Calculated properties

Q: What does vdW-DF2 give for BaSrSi [F-43m]?
A: The K0 is 24 GPa.

Task: estimate the rVV10 result for HfRuI2Br4 [C2/m].
Answer: K0 17 GPa